According to r²SCAN, vacancy-mediated nickel diffusion in cubic titanium carbide (TiC) (space group Fm-3m) (C-site substitutional–vacancy pair, vacancy also on the C site) has a magnetic moment of Ni in the lowest-energy state of 0.0 Bohr magnetons, a ground-state relaxation volume of 10.5 Å³, a shortest Ni-Ti distance in the lowest-energy state of 2.12 angstrom and a shortest Ni-C distance in the lowest-energy state of 2.29 angstrom.

According to r²SCAN, nickel diffusing interstitially in hexagonal Zr (space group P63/mmc) has a m_Ni at the TS of 0.0 Bohr magnetons, a transition-state relaxation volume of 12.0 Å³ and a minimum Ni-Zr distance at the transition state of 2.32 angstrom.

According to r²SCAN, Ni migration by the interstitial mechanism in Ti5Si3 (space group P63/mcm) has a m_Ni at the TS of 0.0 Bohr magnetons, a transition-state relaxation volume of 10.8 Å³, a minimum Ni-Ti distance at the transition state of 2.24 angstrom and a minimum Ni-Si distance at the transition state of 2.64 angstrom.